Calculated properties

With DFT (PBEsol), we obtain for TeO2 (P-421m) an electron effective mass in the lightest direction of 0.58 m_e, a maximum directional electron effective mass of 1.91 m_e, a DOS effective mass of electrons m_de of 2.01 m_e, an energy of the next band above the CBM at the same k-point, relative to the CBM of 0.00 eV, a minimum energy separation to the next conduction band for states near the CBM of 0.00 eV and a m_h* along the lightest direction of 0.76 m_e.
Calculations on rhombohedral In3PTe2 (#160) with r2SCAN meta-GGA yield an electron effective mass in the lightest direction of 0.13 m_e, a maximum directional electron effective mass of 0.19 m_e, a DOS effective mass of electrons m_de of 0.14 m_e, an energy of the next band above the CBM at the same k-point, relative to the CBM of 0.65 eV, a minimum energy separation to the next conduction band for states near the CBM of 0.61 eV and a m_h* along the lightest direction of 0.17 m_e.
With r²SCAN+rVV10, we obtain for LiCuThI6 (R3) an electron effective mass in the lightest direction of 1.91 m_e, a maximum directional electron effective mass of 20.22 m_e, a DOS effective mass of electrons m_de of 9.35 m_e, an energy of the next band above the CBM at the same k-point, relative to the CBM of 0.19 eV, a minimum energy separation to the next conduction band for states near the CBM of 0.08 eV and a m_h* along the lightest direction of 1.51 m_e.
With r2SCAN meta-GGA, we obtain for hexagonal AsKZn (#194) an electron effective mass in the lightest direction of 0.071 m_e, a maximum directional electron effective mass of 0.361 m_e, a DOS effective mass of electrons m_de of 0.115 m_e, an energy of the next band above the CBM at the same k-point, relative to the CBM of 0.57 eV, a m_h* along the lightest direction of 0.274 m_e and a maximum eigenvalue of the hole effective-mass tensor of 5.94 m_e.
With r2SCAN meta-GGA, we obtain for tetragonal Br5KSn2 (#140) an electron effective mass in the lightest direction of 0.30 m_e, a DOS effective mass of electrons m_de of 1.23 m_e, an energy of the next band above the CBM at the same k-point, relative to the CBM of 0.34 eV, a minimum energy separation to the next conduction band for states near the CBM of 0.32 eV, a m_h* along the lightest direction of 2.04 m_e and a maximum eigenvalue of the hole effective-mass tensor of 2.08 m_e.
With r²SCAN+rVV10, we obtain for SiAsH (P21/m) an electron effective mass in the lightest direction of 0.13 m_e, a maximum directional electron effective mass of 11.7 m_e, a DOS effective mass of electrons m_de of 1.12 m_e, an energy of the next band above the CBM at the same k-point, relative to the CBM of 0.62 eV, a minimum energy separation to the next conduction band for states near the CBM of 0.26 eV and a m_h* along the lightest direction of 0.22 m_e.
With r2SCAN meta-GGA, we obtain for rhombohedral Bi2IInSe4 (#160) an electron effective mass in the lightest direction of 0.28 m_e, a maximum directional electron effective mass of 17.38 m_e, a DOS effective mass of electrons m_de of 0.61 m_e, an energy of the next band above the CBM at the same k-point, relative to the CBM of 0.68 eV, a minimum energy separation to the next conduction band for states near the CBM of 0.63 eV and a m_h* along the lightest direction of 1.27 m_e.